compound	space group	case	functional	remark	result
RuIrNi2Al4	Pmm2	+1.5% biaxial strain in the (001) plane	DFT-PBEsol	doubtful: the k-mesh, or the interpolation on it, may be too coarse	density of states within about 0.2 eV of the Fermi level 0.437 states/eV per atom
Ga3AlN2As2	Pm	-2% biaxial strain in the (001) plane	DFT-r2SCAN	-	density of states within about 0.2 eV of the Fermi level 0.032 states/eV per atom; energy relative to the unstrained cell 8.901 meV/atom; mean in-plane stress, positive in tension -4.369 GPa